First-principles data

compound  space group  system  theory  product of resistivity and electron mean free path along the c direction [10⁻¹⁶ Ω m²]
tetragonal ZrS (zirconium monosulfide)  P4/nmm  -  DFT (r2SCAN)  25.98
trigonal AlPtTi2  P3m1  in the Ti2CuAl lattice  DFT (r2SCAN)  59.94